Ga<sub>5</sub>Al<sub>3</sub>N<sub>8</sub> (Cm, #8) (biaxially strained by +2.4% in the (001) plane) was studied in RPBE, where its electron effective mass m* equals 0.21 m₀. Within r2SCAN, Nb<sub>4</sub>AsP<sub>3</sub> (C2, #5) (shear strain of +3% between the [001] and [010] directions) is found to have a strain-induced change in total energy of 4.778 meV atom⁻¹ and a shear stress of 3.180 GPa. Li<sub>7</sub>Ge<sub>2</sub> (Cmmm, #65) was studied in AM05, where its E<sub>f</sub> equals -0.3 eV/atom. A free-standing 2D crystal of NbWS<sub>4</sub> (biaxially strained in plane by +3.6%) was studied in PBE, where its mean nearest-neighbor separation equals 2.455 Å, its thickness excluding van der Waals radii equals 3.056 Å, its min. Nb–1NN distance equals 2.487 Å and its distance from Nb to its farthest first-shell neighbor equals 2.527 Å.